{"formula": "In3GaSbP3", "sg": "R3m", "xc": "LDA", "B0 [GPa]": 66}
{"formula": "InGaAl2Sb4", "sg": "I-42m", "xc": "GGA-PBEsol", "B0 [GPa]": 51}
{"formula": "O4Sn3Zn", "sg": "#25", "xc": "PBE+D3(BJ)", "B0 [GPa]": 31}
{"formula": "ordered Ga0.2Al0.8As0.8Sb0.2", "sg": "#160", "xc": "GGA-PBE", "B0 [GPa]": 61}
{"formula": "FeMnNi2", "sg": "#123", "xc": "MEAM (force field)", "remark": "doubtful: it relaxed to a cell whose proportions differ from the given one's by over 8%", "B0 [GPa]": 170}
{"formula": "CeOS", "sg": "#156", "xc": "PBE+D3(BJ)", "B0 [GPa]": 62}
{"formula": "BeHg2Te5Zn2", "sg": "#160", "xc": "PET-MAD-S 1.6+D3(BJ) (machine-learned potential)", "B0 [GPa]": 47}
{"formula": "ordered Mg0.5Zn0.5Ga1.5Al0.5O4", "sg": "#160", "xc": "SevenNet-l3i5+D3(BJ) (machine-learned potential)", "B0 [GPa]": 177}
{"formula": "Ga2In3N6Sc", "sg": "#12", "xc": "GGA-PBEsol", "B0 [GPa]": 196}
{"formula": "ordered Cd0.8Zn0.2S0.6Se0.4", "sg": "#44", "xc": "GGA-PBEsol", "B0 [GPa]": 60}
{"formula": "Al6Co", "sg": "#139", "xc": "SevenNet-l3i5 (machine-learned potential)", "B0 [GPa]": 106}
{"formula": "Cd4Se3S", "sg": "P-43m", "xc": "r²SCAN", "B0 [GPa]": 54}
{"formula": "CdHg2Ni6Pb3", "sg": "#187", "xc": "PET-OMat-S (machine-learned potential)", "B0 [GPa]": 91}
{"formula": "Ag3Pt", "sg": "#221", "xc": "rev-vdW-DF2", "B0 [GPa]": 130}
{"formula": "CGe2Si2Sn", "sg": "#8", "xc": "PET-OMAD-S (machine-learned potential)", "B0 [GPa]": 88}
{"formula": "ordered HgSe0.4Te0.6", "sg": "#160", "xc": "Stillinger-Weber (force field)", "B0 [GPa]": 46}